DFT results

Q: What does r2SCAN meta-GGA give for a (001)-oriented surface of monoclinic RbPO3 [P2_1/c, monoclinic] (12.0 Å film)?
A: The electron affinity (EA) is 0.65 eV.